First-principles data

We ran r2SCAN on Ta2Ni3 [P4/nmm] and found that its computed band gap is 0.0 eV.
When the rhombohedral InCdPS (11-20) surface [No. 160] (8.3 Å thick) is calculated with r2SCAN, the surface energy is 0.6 J/m2.
We ran GAM on Yb on the Si site (YbSi) (site 2 of 2) in moganite (SiO2) (site fraction 1/12) (remark: doubtful: it includes the strain energy of another functional's geometry) and found that its substitution energy is 5.5 eV.
When trigonal MgRaPH [No. 156] is calculated with SOGGA, the hole mass (harmonic mean over directions) is 0.610 m_e.
We ran r2SCAN on a neutral Cu interstitial in In2Ga2S3Se3 [R3] (40-atom cell, from the pure elements) (remark: doubtful) and found that its formation energy is 0.5 eV.
When a neutral O vacancy (site 3 of 4) in Na4TiO4 [P-1] (36-atom cell) is calculated with GW (G₀W₀@HSE06), the computed gap between filled and empty levels is 3.436 eV.
When Hf on the Zr site (HfZr) in orthorhombic ZrCoSi (zirconium cobalt silicide) [No. 62] (site fraction 1/8) is calculated with r2SCAN+rVV10, the density of states within about 0.4 eV of the Fermi level is 0.647 states/eV per atom.
We ran r2SCAN+SOC on Ag4CdGe2S7 [Cc] (remark: doubtful: it includes the strain energy of another functional's geometry) and found that its formation energy is -0.4 eV/atom.
When a neutral interstitial H atom (H_i) in trigonal CsNaPbF6 (cesium sodium lead fluoride) [No. 149] (27-atom simulation cell) is calculated with DD-r2SCANH (remark: doubtful), the computed widest gap near the Fermi level is 4.800 eV.
When the (001) surface of PbAl2TiO6 [C2/c] (11.1 Å film) is calculated with PBEsol, the electron affinity is 3.6 eV.
When Al on the Hg site (AlHg) in orthorhombic HgCdSTe [No. 24] (site fraction 1/8) is calculated with PBEsol, the substitution energy is -0.8 eV.
We ran SevenNet-l3i5 (machine-learned potential) on Li on the Zn site (LiZn) in trigonal FeZn2Al6 intermetallic [No. 157] (site fraction 1/12) and found that its substitution energy is 0.2 eV.
We ran SG4 on a (10-10)-oriented surface of hexagonal TiCoAl intermetallic [No. 194] (10.8 Å thick) and found that its density of states within about 0.2 eV of the Fermi level is 0.536 states/eV per atom.
We ran r2SCAN on Ag on the Pd site (AgPd) in tetragonal La2Pd2O5 (lanthanum palladium oxide) [No. 84] (site fraction 1/8) and found that its computed gap between filled and empty levels is 0.570 eV.
When a (11-20)-oriented surface of trigonal CsHgInCl6 (cesium mercury indium chloride) [No. 149] (6.8 Å thick) is calculated with PBEsol, the ionization potential is 7.5 eV.
We ran SCAN+rVV10 on a (110)-oriented surface of tetragonal FeCo3Ga2 intermetallic [No. 123] (8.0 Å thick) and found that its magnetic moment is 1.1 μB/atom.
When a (110)-oriented surface of cubic PdHg intermetallic [No. 198] (11.0 Å thick) is calculated with PBEsol, the surface energy is 1.0 J/m2.
When monoclinic Sn2Ge2SSe3 [No. 8] is calculated with LDA, the computed band gap is 0.2 eV.
We ran PBEsol on monoclinic Al3ZnMg2Sb3Te3 [No. 8] and found that its bulk modulus is 46 GPa.
We ran SOGGA on a (010) film of Sr3Al2Ge2 (about 7 Å thick, with Sn for the outermost Al) and found that its density of states within about 0.2 eV of the Fermi level is 0.786 states/eV per atom.
We ran r2SCAN on tetragonal UMn4P2 (uranium manganese phosphide) [No. 136] and found that its density of states within about 0.4 eV of the Fermi level is 1.343 states/eV per atom.
We ran SevenNet-l3i5 (machine-learned potential) on a neutral Ni interstitial in RhNi3Se8 [P-3m1] (36-atom cell, from the pure elements) (remark: doubtful: it includes the strain energy of another functional's geometry) and found that its formation energy is -0.3 eV.
When neutral Au on the Sb site (AuSb) in hexagonal AuTi4C2Sb [No. 187] (32-atom cell, μ_i = μ_i(pure element)) is calculated with r2SCAN+SOC, the formation energy is -0.8 eV.
When tetragonal Mg2K2AsSb [No. 99] is calculated with PET-OMat-S (machine-learned potential), the volume is 30 Å³/atom.